* Zr3AlC (Cmcm), neutral C self-interstitial, 30 atoms/cell: r2SCAN+SOC average DOS within approximately ±0.4 eV of the Fermi level 0.578 states/eV per atom
* Hf3GaN2 (P63/mmc), S substituting for N, 1 in 16: r2SCAN average DOS within approximately ±0.4 eV of the Fermi level 0.311 states/eV per atom